DFT results

## FrNa2SbS4 (space group I-42m, #121)
PET-MAD-S 1.6 (machine-learned potential) results
energy of formation: -0.99 eV/atom

## InSiTe3 (space group P-31m, #162), two-dimensional (2D) nanosheet, 2 layers
HSE12s results
computed smallest direct gap: 1.310 eV

## Fe4Pt5Ni (space group P4/mmm, #123), (110)-oriented surface, 7.6 Å film
r²SCAN results
work function: 4.95 eV

## Rb2PdCl3I (space group Amm2, #38), (110)-oriented surface, 6.2 Å film
r2SCAN+rVV10 results
electron affinity: 3.86 eV

## M-YTaO4 (space group C2/c), Ge substituting for Ta, 1 in 4
GGA-PBEsol results
substitution energy: 6.40 eV

## Co3Pt4Cu (space group P4/mmm, #123), (110)-oriented surface, 9.5 Å film
GGA-PBEsol results
surface energy: 2.47 J/m2

## Sc5RuPd4 (space group P4/mmm), (110) surface, 6.9 Å film
BEEF-vdW results
work function: 3.94 eV

## L12 Pt3Sn (space group Pm-3m, #221), point defect Zn_Sn, 11.1% Zn
r²SCAN results
lattice constant a: 4.011 Å
mean distance from the doped site to its 12 nearest neighbours: 2.798 Å
change in volume per atom: -1.101 %

## Zr3TiSe2Te6 (space group P2/m, #10), two-dimensional (2D) nanosheet, 1 layer
rev-vdW-DF2 results
density of states within about 0.2 eV of the Fermi level: 0.331 states/eV per atom

## Mn2FePtNi2 (space group P4mm, #99), (110)-oriented surface, 7.7 Å film
HSE results
remark: doubtful: the run may have ended in a false, metastable or unconverged electronic or spin state
work function: 4.26 eV

## Pt2AgCu4 (space group R3m, #160)
r²SCAN results
energy of formation: -0.05 eV/atom

## Cs3H2F (space group I4/mmm, #139)
r²SCAN results
volume: 30.1 Å³/atom

## ZrZn2Al5 (space group P-1, #2)
r²SCAN results
lattice constant a: 3.948 Å
lattice constant b: 3.972 Å
lattice constant c: 8.874 Å
density: 4.388 g/cm³
mean distance to the nearest neighbour: 2.640 Å
mean distance from Zr to its 12 nearest neighbours: 2.892 Å

## Y8Ru (space group P-62m, #189), point defect V_Y (q = 0) (13-fold site), 27-atom cell, Y-rich
vdW-DF-cx results
remark: doubtful: it includes the strain energy of another functional's geometry
defect formation energy: 2.14 eV

## Sr2ZrAlO6 (space group I4/mmm, #139), point defect S_O, 1 in 18
r²SCAN results
lattice constant a: 5.600 Å
lattice constant c: 8.349 Å
mean distance from the doped site to its 2 nearest neighbours: 2.434 Å
change in volume per atom: 4.951 %

## PbInGaO4 (space group Imma)
MACE-MPA-0+D3(BJ) (machine-learned potential) results
volume: 14.0 Å³/atom

## CaMg5La2 (space group C2/m, #12), point defect La_Ca (q = 0), 32-atom cell, from the pure elements
MACE-MPA-0 (machine-learned potential) results
remark: doubtful: it relaxed to a cell whose proportions differ from the given one's by over 8%
defect formation energy: -0.17 eV

## CsK2CoO2 (space group I4/mmm, #139)
HSE results
computed widest gap near the Fermi level: 2.501 eV
computed gap between filled and empty levels: 2.501 eV
largest spin moment on one atom: 1.862 μB

## Fe12PdPt3 (space group Im-3m, #229)
GGA-PBEsol results
bulk modulus: 187 GPa

## Ir2Ni4In2C (space group P4/mmm), neutral C vacancy, 36-atom cell, from the pure elements
GGA-PBEsol results
defect formation energy: 0.56 eV

## Pb2SO5 (space group C2/m, #12)
r2SCAN+rVV10 results
remark: doubtful
hole mass (harmonic mean over directions): 1.833 m_e

## Ba2MgZn3Al4 (space group P-4m2, #115), point defect V_Al (q = 0) (site 1 of 3), 30-atom cell, from the pure elements
r²SCAN results
defect formation energy: 1.22 eV

## AuSnSb (space group P3m1, #156), point defect Sn_Au (q = 0), 27-atom cell, from the pure elements
r²SCAN results
defect formation energy: 0.54 eV

## La6Co2Pd (space group P-31m, #162), (11-20)-oriented surface, 3.5 Å film
GGA-PBEsol results
work function: 2.74 eV

## Mn5Si3-type Zr5Si3 (space group P63/mcm, #193), point defect Nb_Zr (8-fold site), 1 in 20
SCAN+rVV10 results
remark: doubtful: it includes the strain energy of another functional's geometry
substitution energy: 0.14 eV

## Nb3Mo2Ru (space group Cmmm, #65), (010)-oriented surface, 20.2 Å film
GAM results
density of states within about 0.2 eV of the Fermi level: 0.725 states/eV per atom

## AgNiPtO4 (space group Imma, #74), point defect V_Ni (q = 0), 28-atom cell
HSE12s results
net spin moment of the cell: 6 μB
largest spin moment on one atom: 1.376 μB

## W3Mo5 (space group Im-3m), Pb substituting for Mo (next to 8 Mo), 1 in 20
r2SCAN+rVV10 results
substitution energy: 2.17 eV

## SiGe (space group R3m, #160), point defect Si_Ge (q = 0) (site 4 of 8), 48-atom cell
HLE17 results
computed widest gap near the Fermi level: 1.066 eV
computed gap between filled and empty levels: 1.066 eV
experiment: Si0.5Ge0.5 (alloy, amorphous): optical gap = 1.45 eV (film, hydrogenated a-Si,Ge:H, about 50 at.% Ge, glow discharge, Tauc plot)

## ZrSn3S8 (space group P2/m)
HSE06+D3(BJ) results
computed band gap: 1.32 eV

## AuBi (space group Fddd, #70), (010)-oriented surface, 9.1 Å film
HISS results
computed band gap: 0.00 eV

## Sc2PdCu2 (space group P4/mbm, #127), point defect Nb_Sc, 1 in 12
AM05 results
density of states within about 0.4 eV of the Fermi level: 0.787 states/eV per atom